Computed values

When C10H16N2S2 (P-1, no. 2) (at 1 GPa) is calculated with rVV10, the calculated band gap is 2.45 eV.